First-principles data

[Hartree-Fock] VLiF6 [C2/m], +2.4% uniaxial deformation along [001]: calculated energy gap = 14.87 eV
[SOGGA] ZnMgPd4Ca4 [C2/m]: D(E) averaged from about 0.2 eV below to about 0.2 eV above EF = 0.401 states/eV per atom
[HISS] GaScN2 [Cm]: calculated energy gap = 3.74 eV
[DFT (r2SCAN)] PtTa3Hf2 [R-3m], using the Hf2V3Pt cell parameters: D(E) averaged from about 0.2 eV below to about 0.2 eV above EF = 0.552 states/eV per atom
[DD-RSH-CAM] NaCdPO4 [I-4], -1.5% biaxial strain in the (100) plane: calculated minimum direct band gap = 8.428 eV
[hybrid DFT (HSE06)] AlNb5 [Cmmm]: D(E) averaged from about 0.2 eV below to about 0.2 eV above EF = 0.746 states/eV per atom
[SevenNet-l3i5 (machine-learned potential)] AlAuS2 [I-42d]: formation energy per atom = -0.56 eV per atom
[PET-MAD-S 1.6 (machine-learned potential)] Pb3SnS2Se2 [Cmmm], at 2 GPa: volume = 26.7 Å3/atom